Calculated properties

With hybrid DFT (HSE06), we obtain for Zr6PdTe2 (P-62m, No. 189) a DOS within ~0.2 eV of E_F of 0.398 states/eV per atom.